First-principles data

According to r²SCAN+rVV10, a regular Sn-Al bond with added H near the interface of amorphous Al2O3 on SnO(001) (0.7 Å into the SnO from interface 1) (remark: one site in one model; one charge is only metastable; the passivant doesn't stay bonded at the defect; the defect moves or rebonds away from this site; the same calculation in HSE06 missed its lab check) has a transition level above valence band of SnO (+1/-1) of 0.34 eV.